RbCeScSe5 in Cmcm by r2SCAN+rVV10 => conduction-band density-of-states effective mass 23 mₑ, effective DOS N$_c$ (T = 300 K) 2.7e+21 cm^-3, spacing of the two lowest CBs 0.00 eV, hole effective mass m$_p$* 0.79 mₑ, hole density-of-states effective mass 1.1 mₑ, effective DOS N$_v$ (T = 300 K) 3.1e+19 cm^-3
SnRb$_2$As$_2$S$_6$ in P$\bar{3}$ by r2SCAN+rVV10 => conduction-band density-of-states effective mass 0.56 mₑ, effective DOS N$_c$ (T = 300 K) 1.1e+19 cm^-3, spacing of the two lowest CBs 1.42 eV, hole effective mass m$_p$* 2.5 mₑ, hole density-of-states effective mass 7.4 mₑ, effective DOS N$_v$ (T = 300 K) 5.1e+20 cm^-3
Ag$_2$RbSbSe$_4$ in I$\bar{4}$2m by r2SCAN+rVV10 => conduction-band density-of-states effective mass 0.19 mₑ, effective DOS N$_c$ (T = 300 K) 2.1e+18 cm^-3, spacing of the two lowest CBs 2.11 eV, hole effective mass m$_p$* 0.50 mₑ, hole density-of-states effective mass 0.51 mₑ, effective DOS N$_v$ (T = 300 K) 9.1e+18 cm^-3
WFr$_3$F$_8$ in I$\bar{4}$2m by r2SCAN+U => conduction-band density-of-states effective mass 2.0 mₑ, effective DOS N$_c$ (T = 300 K) 6.9e+19 cm^-3, energy of the next same-spin conduction band above the lowest conduction band 0.77 eV, opposite-spin CB edge relative to the overall CB minimum 0.17 eV, hole effective mass m$_p$* 22 mₑ, hole density-of-states effective mass 13 mₑ
Ta$_4$Sr$_5$O$_{15}$ in P$\bar{3}$m1 by r2SCAN meta-GGA => conduction-band density-of-states effective mass 1.3 mₑ, effective DOS N$_c$ (T = 300 K) 3.9e+19 cm^-3, spacing of the two lowest CBs 0.03 eV, hole effective mass m$_p$* 2.3 mₑ, hole density-of-states effective mass 2.2 mₑ, effective DOS N$_v$ (T = 300 K) 7.9e+19 cm^-3
BaBSe$_3$ in P2$_1$/c by r2SCAN+rVV10 => conduction-band density-of-states effective mass 2.7 mₑ, effective DOS N$_c$ (T = 300 K) 1.1e+20 cm^-3, spacing of the two lowest CBs 0.00 eV, hole effective mass m$_p$* 1.3 mₑ, hole density-of-states effective mass 1.9 mₑ, effective DOS N$_v$ (T = 300 K) 6.4e+19 cm^-3
HgBiLiF$_6$ in P$\bar{3}$1c by r2SCAN meta-GGA => conduction-band density-of-states effective mass 0.86 mₑ, effective DOS N$_c$ (T = 300 K) 2e+19 cm^-3, spacing of the two lowest CBs 0.44 eV, hole effective mass m$_p$* 1.6 mₑ, hole density-of-states effective mass 2.5 mₑ, effective DOS N$_v$ (T = 300 K) 9.8e+19 cm^-3
Y$_2$Ba$_2$Ge$_4$O$_{13}$ in C2/c by r2SCAN meta-GGA => conduction-band density-of-states effective mass 0.44 mₑ, effective DOS N$_c$ (T = 300 K) 7.3e+18 cm^-3, spacing of the two lowest CBs 0.41 eV, hole effective mass m$_p$* 13 mₑ, hole density-of-states effective mass 11 mₑ, effective DOS N$_v$ (T = 300 K) 9.3e+20 cm^-3
Rb2Hg(HF2)F4 in C2/m by r2SCAN meta-GGA => conduction-band density-of-states effective mass 23 mₑ, effective DOS N$_c$ (T = 300 K) 2.8e+21 cm^-3, energy of the next same-spin conduction band above the lowest conduction band 3.43 eV, hole density-of-states effective mass 25 mₑ, effective DOS N$_v$ (T = 300 K) 3.1e+21 cm^-3, energy offset ΔE to the next same-spin valence band 0.67 eV
C$_{12}$H$_{12}$Cl$_2$N$_2$Zn in P2$_1$/m by r2SCAN+rVV10 => conduction-band density-of-states effective mass 11 mₑ, effective DOS N$_c$ (T = 300 K) 9.1e+20 cm^-3, spacing of the two lowest CBs 0.00 eV, hole effective mass m$_p$* 3.6 mₑ, hole density-of-states effective mass 4.6 mₑ, effective DOS N$_v$ (T = 300 K) 2.5e+20 cm^-3
ZnPtO3 in R-3 by r2SCAN meta-GGA => conduction-band density-of-states effective mass 4.5 mₑ, effective DOS N$_c$ (T = 300 K) 2.4e+20 cm^-3, spacing of the two lowest CBs 0.56 eV, hole effective mass m$_p$* 1.9 mₑ, hole density-of-states effective mass 6.3 mₑ, effective DOS N$_v$ (T = 300 K) 4e+20 cm^-3
YCoTeO6 in P-31c by r2SCAN+U => conduction-band density-of-states effective mass 15 mₑ, effective DOS N$_c$ (T = 300 K) 1.5e+21 cm^-3, spacing of the two lowest CBs 0.00 eV, hole effective mass m$_p$* 5.8 mₑ, hole density-of-states effective mass 15 mₑ, effective DOS N$_v$ (T = 300 K) 1.5e+21 cm^-3
In2Se3 in R-3 by r2SCAN+rVV10 => conduction-band density-of-states effective mass 0.065 mₑ, effective DOS N$_c$ (T = 300 K) 4.1e+17 cm^-3, spacing of the two lowest CBs 2.24 eV, hole effective mass m$_p$* 0.69 mₑ, hole density-of-states effective mass 3.5 mₑ, effective DOS N$_v$ (T = 300 K) 1.7e+20 cm^-3
Cs2Hg3Br8 in C2/m by r2SCAN+rVV10 => conduction-band density-of-states effective mass 0.61 mₑ, effective DOS N$_c$ (T = 300 K) 1.2e+19 cm^-3, spacing of the two lowest CBs 0.60 eV, hole effective mass m$_p$* 3.0 mₑ, hole density-of-states effective mass 6.8 mₑ, effective DOS N$_v$ (T = 300 K) 4.4e+20 cm^-3
Y(OH)2F in P21/m by r2SCAN meta-GGA => conduction-band density-of-states effective mass 0.67 mₑ, effective DOS N$_c$ (T = 300 K) 1.4e+19 cm^-3, spacing of the two lowest CBs 1.33 eV, hole effective mass m$_p$* 2.4 mₑ, hole density-of-states effective mass 2.7 mₑ, effective DOS N$_v$ (T = 300 K) 1.1e+20 cm^-3
IrSr$_2$Rb$_2$O$_6$ in C2/m by r2SCAN meta-GGA => conduction-band density-of-states effective mass 11 mₑ, effective DOS N$_c$ (T = 300 K) 9.2e+20 cm^-3, energy of the next same-spin conduction band above the lowest conduction band 0.01 eV, hole effective mass m$_p$* 7.7 mₑ, hole density-of-states effective mass 14 mₑ, effective DOS N$_v$ (T = 300 K) 1.3e+21 cm^-3